crystal & symmetry & case & functional & remark & result \\
\hline
InGa$_{7}$TeSe$_{7}$ & P1 & neutral vacant gallium site (site 3 of 7), 32-atom supercell, referenced to the pure elements & rev-vdW-DF2 & - & formation energy E$_{f}$ 2.27 eV \\
NiTaO$_{4}$(110) slab & I4$_{1}$md & thickness t = 9.3 Å & N12-SX & doubtful: it includes the strain energy of another functional's geometry & E$_{surf}$ 0.98 J/m2 \\
Ti$_{2}$NbPd(110) slab & P4/mmm & thickness t = 9.0 Å & HSE06 & - & electron work function 4.14 eV \\
LuAgTe$_{2}$(100) slab & P$\bar{4}$2$_{1}$m & thickness t = 6.9 Å & HISS & - & E$_{vac}$ − E$_{CBM}$ 3.83 eV \\
Y2PdCuAl4 & Amm2 & Ga substituting for Al (12-fold site), 1 in 16 & HSE06 & - & DOS near E$_{F}$ (about ±0.4 eV) 0.247 states/eV per atom \\
AuAg$_{3}$ & C2/m & neutral vacant silver site (next to 8 Ag and 4 Au), cell size N$_{atoms}$ = 36 & r2SCAN & - & mean outward displacement of first-shell atoms from the defect site -0.042 angstrom; largest host-atom relaxation distance 0.065 angstrom \\
Sr$_{2}$MoAlO$_{6}$ & Fm$\bar{3}$m & neutral vacant aluminum site, cell size N$_{atoms}$ = 40 & HSE06 & - & DOS near E$_{F}$ (about ±0.4 eV) 0.101 states/eV per atom; spin polarisation of the electronic states near the Fermi level 85.71 %; net μ$_{spin}$ per cell 1 μB; highest spin moment of any atom 0.271 μB \\
La2Pt5Zn5 & Pmmm & Ag substituting for Pt (next to 6 Zn), 1 in 10 & HSE06 & - & DOS near E$_{F}$ (about ±0.4 eV) 0.386 states/eV per atom \\
Cd$_{4}$ZnS$_{4}$Te & Imm2 & - & r2SCAN & - & enthalpy of formation -0.76 eV/atom \\
ZrRhCuSi2 & I-4m2 & - & HSE06 & - & calculated energy gap 0.00 eV \\
In2SeS & Imm2 & sheet, 1 layer & r2SCAN+D3(BJ) & - & average electron effective mass 0.23 m₀ \\
Y$_{3}$Rh$_{2}$Ag(101) slab & P4/mmm & thickness t = 9.7 Å & r2SCAN & - & DOS near E$_{F}$ (about ±0.2 eV) 0.772 states/eV per atom \\
SnGe$_{2}$(110) slab & Cmcm & 8.2 Å thick hydrogen-passivated film & PBEsol & - & ionisation energy 4.62 eV \\
Mg$_{3}$Zn$_{2}$(100) slab & Immm & thickness t = 4.4 Å & LDA & - & electron work function 3.95 eV \\
Zr$_{2}$Pd$_{4}$ZnAl(10$\bar{1}$0) slab & P$\bar{3}$m1 & thickness t = 3.7 Å & PBEsol & - & DOS near E$_{F}$ (about ±0.2 eV) 0.797 states/eV per atom \\
Sr$_{2}$ZnPAs(100) slab & P2$_{1}$/m & thickness t = 21.1 Å & SOGGA & doubtful: it includes the strain energy of another functional's geometry & E$_{surf}$ 0.43 J/m2 \\